DFT results

1. trigonal ZnGeN2 [P3m1], with the lattice vectors of ZnSiN2: PBEsol shear modulus (Hill average) 82.09 GPa, Young's modulus (Hill average) 221.7 GPa, elastic constant C11 361.4 GPa, elastic constant C12 193.7 GPa, elastic constant C13 160.2 GPa, elastic constant C33 477.1 GPa
2. monoclinic ordered Ge0.75Si0.25 [C2/m], +3% strain along the [001] axis, no transverse cell relaxation: MACE-MPA-0 (machine-learned potential) energy relative to the unstrained cell 8.414 meV/atom, uniaxial stress, positive in tension 3.851 GPa
3. orthorhombic AsNbO4 [Cmmm]: SevenNet-l3i5 (machine-learned potential) lowest optical phonon at the zone centre (negative if imaginary) -265.7 cm⁻¹
4. monoclinic Sn3Sb2Te6 [C2/m], (010) in-plane biaxial strain of +0.5%: PBEsol volume 32 Å³/atom
5. monoclinic PdNiSi2 [P21/m], with the lattice vectors of PdNiGe2: LDA density of states within about 0.2 eV of the Fermi level 0.365 states/eV per atom
6. cubic Zn4ReGa [F-43m]: PBE density of states within about 0.2 eV of the Fermi level 0.681 states/eV per atom
7. orthorhombic CuZn3Sn2 [Pmm2]: SevenNet-0 (machine-learned potential) (remark: doubtful: it relaxed to a cell whose proportions differ from the given one's by over 8%) lowest optical phonon at the zone centre (negative if imaginary) 18.32 cm⁻¹
8. Al2PSb [R3m], -1% biaxial strain in the (0001) plane: r2SCAN+rVV10 volume 24 Å³/atom
9. α-VSO5 [P4/n], spins ferromagnetic: PBE net magnetic moment 0.1 μB/atom
10. monoclinic Ta5NbN6 [Cm], +1% strain applied along the [100] axis: PBEsol energy relative to the unstrained cell 1.580 meV/atom, uniaxial stress, positive in tension 4.367 GPa
11. trigonal SnSi5C3Ge3 [P3m1]: PBE volume 16 Å³/atom
12. hexagonal SnBi [P63/mmc]: r²SCAN (remark: doubtful) mean Fermi velocity 7.453 10⁵ m/s, energy relative to the Cmce structure -28.87 meV/atom
13. orthorhombic ordered W0.5Mo0.5N [Pmm2], (010) in-plane biaxial strain of -1%: LDA lattice constant a 2.801 Å, lattice constant b 2.852 Å, lattice constant c 4.860 Å, density 13.16 g/cm³, mean distance to the nearest neighbour 2.145 Å, shortest distance from N to its first shell of neighbours 2.133 Å
14. willemite-II Si3N4: PW91 (remark: doubtful: the k-points may have missed a band edge, or a crossing of bands) mean electron effective mass 0.58 m_e; vs experiment: Si3N4 (amorphous): electron mass = 0.5 m_e (film, approximate value)
15. orthorhombic AlCu [Cmmm]: PBEsol density of states within about 0.2 eV of the Fermi level 0.259 states/eV per atom, mean Fermi velocity 8.663 10⁵ m/s
16. tetragonal YTaO4 [P-4m2]: PBE (remark: doubtful) mean electron effective mass 0.65 m_e